DFT results

Q: What does rev-vdW-DF2 give for the band of the O-H stretch of OH bonded to Si (one mode per cell) at the reacting site before the step O-H* + O-Hf(OH)3* → (O)2Hf(OH)2* + H2O (earlier: HfCl4 binds at O-H and loses Cl as HCl, then H2O replaces the grafted group's Cl with OH, releasing HCl (three times)) on amorphous SiO2 surface model (OH coverage = 4.1 nm⁻²) (1.5 nm² per periodic cell) (remark: such values missed their lab check in r2SCAN+rVV10; one small patch, and a learned potential made the glass)?
A: The wave number (harmonic) is 3705 cm⁻¹.